amorphous InGaZnO4 with a low mass density of 5.24 g cm⁻³, In atom (neighbours O at 2.05, 2.09, 2.13 and 2.29 Å; nearest metal Zn at 3.07 Å; 3.71 Å from the defect) with the most spin in its sphere at an O vacancy holding one H (charge 0; as H on metal; the missing O was bonded to 1 In, 1 Ga and 1 Zn; nearest metals Zn at 1.9 Å, In at 2.3 Å, Ga at 3.2 Å, In at 3.7 Å and In at 3.8 Å) | HSE06 on r2SCAN geometries (remark: a learned potential made the glass; it may ionize in a larger cell; this form is never the stable one in HSE06) | s-like net spin within the atom's PAW radius: 0.121 electrons | p-projected spin density integrated over the atomic PAW sphere: 0.028 electrons | d component of the site-projected spin magnetisation (PAW sphere): 0.001 electrons